crystal & space group & case & method & result \\
\hline
(0 1 0) Au$_2$PdY surface & No. 59 & top layer a half-occupied layer of Au, then YPd & r2SCAN & E$_{vac}$ − E$_F$ 4.27 eV \\
Ca$_4$P$_8$Sr & No. 12 & O$_{\mathrm{P}}$, Wyckoff site 8j, x = 0.22, y = 0.35, z = 0.73, optimal growth conditions for forming the defect & r2SCAN with HSE06 band edges & ΔE$_f$(q = +1) with the Fermi energy at the VBM 0.43 eV; ΔE$_f$(q = 0) with the Fermi energy at the VBM 1.91 eV; ΔE$_f$(q = -1) with the Fermi energy at the VBM 2.77 eV \\